First-principles data

VLaO4 [I41/a], under 1.5 GPa pressure; HSE06 (remark: doubtful: it includes the strain energy of another functional's geometry); enthalpy difference with respect to the I41/amd structure 24.21 meV/atom